DFT results

In2AlGaO6 [No. 146] ((0001) biaxial strain, ε_∥ = +2.4%, ε_⊥ = 0) was studied in DFT-PBE, where its mean distance to the nearest neighbour equals 2.031 Å, its shortest distance from In to its first shell of neighbours equals 2.141 Å and its longest distance from In to its first shell of neighbours equals 2.346 Å.
ordered Ga0.6Al0.4N [No. 119] (uniaxial [100] strain of +2%, laterally clamped) was studied in DFT-PBE, where its mean distance to the nearest neighbour equals 1.947 Å, its shortest distance from Al to its first shell of neighbours equals 1.917 Å and its longest distance from Al to its first shell of neighbours equals 1.938 Å.
Within DFT-PBEsol, LaY3O6 [No. 146] ((0001) biaxial strain, ε_∥ = -1.5%, ε_⊥ = 0) is found to have a mean distance to the nearest neighbour of 2.210 Å, a shortest distance from O to its first shell of neighbours of 2.189 Å and a longest distance from O to its first shell of neighbours of 2.523 Å.
Within DFT-PBEsol, Sr3VMnO8 [No. 160] ((0001) biaxial strain, ε_∥ = +3%, ε_⊥ = 0) is found to have a mean distance to the nearest neighbour of 1.884 Å, a shortest distance from V to its first shell of neighbours of 1.693 Å and a longest distance from V to its first shell of neighbours of 1.727 Å.
Within DFT (r2SCAN), HfZrTi4N6 [C2/m] (+2.4% uniaxial strain along [001], other dimensions held) is found to have a mean distance to the nearest neighbour of 2.168 Å, a shortest distance from Zr to its first shell of neighbours of 2.252 Å and a longest distance from Zr to its first shell of neighbours of 2.267 Å.
Within DFT-PBEsol, ordered In0.375Al0.625N [No. 156] (uniaxial [0001] strain of +4.5%, laterally clamped) is found to have a mean distance to the nearest neighbour of 1.980 Å, a shortest distance from In to its first shell of neighbours of 2.108 Å and a longest distance from In to its first shell of neighbours of 2.258 Å.
Within DFT (r2SCAN), a sheet of BiSc5Se2Te7 is found to have a mean distance to the nearest neighbour of 2.830 Å, a height between the outermost atoms of 7.172 Å, a lattice constant a of 4.118 Å, a lattice constant b of 21.53 Å and a mean distance from the Sc site to its 6 nearest neighbours of 2.905 Å.
Within DFT (LDA), SnSiGe2 [R3m] (+1.6% biaxial strain in the (0001) plane, other dimensions held) is found to have a mean distance to the nearest neighbour of 2.478 Å, a shortest distance from Ge to its first shell of neighbours of 2.387 Å and a longest distance from Ge to its first shell of neighbours of 2.641 Å.
HgPdO2 [No. 53] (lattice fixed to that of CdPdO2) was studied in DFT-PBE, where its mean distance to the nearest neighbour equals 2.078 Å and its mean distance from the Hg site to its 4 nearest neighbours equals 2.284 Å.
Within DFT-PBEsol, GaAs [No. 186] (lattice fixed to that of GaP) is found to have a mean distance to the nearest neighbour of 2.353 Å and a mean distance from the As site to its 4 nearest neighbours of 2.354 Å.
Within DFT-PBEsol, GaAl2Sb3 [No. 156] ((10-10) biaxial strain, ε_∥ = +2.4%, ε_⊥ = 0) is found to have a mean distance to the nearest neighbour of 2.690 Å, a shortest distance from Sb to its first shell of neighbours of 2.685 Å and a longest distance from Sb to its first shell of neighbours of 2.725 Å.
Within DFT (LDA), InScO3 [No. 194] (lattice fixed to that of InGaO3) is found to have a mean distance to the nearest neighbour of 1.996 Å and a mean distance from the Sc site to its 5 nearest neighbours of 1.949 Å.
ordered Mg0.25Zn0.75O [No. 156] ((0001) biaxial strain, ε_∥ = +2.4%, ε_⊥ = 0) was studied in DFT-PBE, where its mean distance to the nearest neighbour equals 2.032 Å, its shortest distance from Mg to its first shell of neighbours equals 2.023 Å and its longest distance from Mg to its first shell of neighbours equals 2.028 Å.
CoNiSi2 [No. 25] (uniaxial [001] strain of -1.5%, laterally clamped) was studied in DFT-PBEsol, where its mean distance to the nearest neighbour equals 2.311 Å, its shortest distance from Co to its first shell of neighbours equals 2.306 Å and its longest distance from Co to its first shell of neighbours equals 2.866 Å.
Within PBE+D3(BJ), ordered InSe0.5S0.5 [No. 160] ((0001) biaxial strain, ε_∥ = +2.25%, ε_⊥ = 0) is found to have a mean distance to the nearest neighbour of 2.622 Å, a shortest distance from In to its first shell of neighbours of 2.580 Å and a longest distance from In to its first shell of neighbours of 2.810 Å.
W2Mo [No. 69] (uniaxial [010] strain of +1.5%, laterally clamped) was studied in DFT (r2SCAN), where its mean distance to the nearest neighbour equals 2.743 Å, its shortest distance from W to its first shell of neighbours equals 2.743 Å and its longest distance from W to its first shell of neighbours equals 2.769 Å.
VCl2 [C2/m] (+2.25% biaxial strain in the (001) plane, other dimensions held) was studied in PBE+D3(BJ), where its mean distance to the nearest neighbour equals 2.463 Å, its shortest distance from V to its first shell of neighbours equals 2.463 Å and its longest distance from V to its first shell of neighbours equals 2.479 Å.
Within DFT-PBE, Ni3Os [No. 139] (lattice fixed to that of Ni3Fe) is found to have a mean distance to the nearest neighbour of 2.503 Å and a mean distance from the Os site to its 12 nearest neighbours of 2.504 Å.
Within DFT-PBEsol, cubic perovskite KTaO3 (uniaxial [110] strain of +3%, laterally clamped) is found to have a mean distance to the nearest neighbour of 2.172 Å, a shortest distance from O to its first shell of neighbours of 1.995 Å and a longest distance from O to its first shell of neighbours of 2.025 Å.
Within DFT-PBEsol, a sheet of MoSe2 (on the lattice of MoS2) is found to have a mean distance to the nearest neighbour of 2.496 Å, a height between the outermost atoms of 3.429 Å and a mean distance from the Se site to its 3 nearest neighbours of 2.496 Å.
Hf5Nb3C8 [No. 123] ((100) biaxial strain, ε_∥ = +1.5%, ε_⊥ = 0) was studied in DFT-PBEsol, where its mean distance to the nearest neighbour equals 2.267 Å, its shortest distance from Nb to its first shell of neighbours equals 2.235 Å and its longest distance from Nb to its first shell of neighbours equals 2.290 Å.
Within DFT-PBE, Y2Sc2Al3N7 [No. 166] (shear strain of +3.6% between the [1-100] and [0001] directions) is found to have a mean distance to the nearest neighbour of 2.183 Å, a shortest distance from Y to its first shell of neighbours of 2.329 Å and a longest distance from Y to its first shell of neighbours of 2.379 Å.
Within DFT-PBE, Sc2AlN3 [No. 146] (lattice fixed to that of Ga2AlN3) is found to have a mean distance to the nearest neighbour of 1.897 Å and a mean distance from the Sc site to its 4 nearest neighbours of 2.001 Å.
A sheet of In2SbAsSe3Te3 was studied in DFT-PBEsol, where its mean distance to the nearest neighbour equals 2.721 Å, its height between the outermost atoms equals 6.870 Å, its lattice constant a equals 4.087 Å, its lattice constant b equals 7.023 Å and its mean distance from the In site to its 4 nearest neighbours equals 2.806 Å.